Computed values

We ran PBEsol+DMFT on Ti2HfNbC4 (space group P4mm) (on the lattice of Ti2TaNbC4) and found that its computed band gap is 0.00 eV.
When KLaO2 (space group #160) is calculated with PBEsol (remark: doubtful), the harmonic average of the effective mass of holes over crystal directions is 2.705 m_e.